1. ULiNaS₃ (space group #11): HSE06 computed VBM–CBM gap 2.48 eV